## LiSc<sub>5</sub>Al<sub>2</sub> (P4/mmm, no. 123)
r²SCAN results
volume: 21.1 Å³ per atom